{"formula": "Al2O3 on arsenic-terminated (001) In0.5Ga0.5As", "case": "As atom (bonded to 1 Ga at 2.42 Å, 1 Al at 2.57 Å and 1 In at 2.69 Å; 4.2 Å from the defect's centre; 0.6 Å into the In0.5Ga0.5As from the interface) at an As dangling bond (backed by one As, one Ga and one In) with O in place of the As (charge -2; 1.6 Å into the In0.5Ga0.5As from the interface) in a stack", "xc": "r2SCAN ΔSCF on HSE06 geometries", "remark": "atoms' shifts narrowly missed their lab check; one small model of the interface; the alloy is an ordered stand-in; includes a wider rearrangement of the stack", "XPS binding-energy shift of As 3d from the same atom's defect-free value [eV]": -1.11}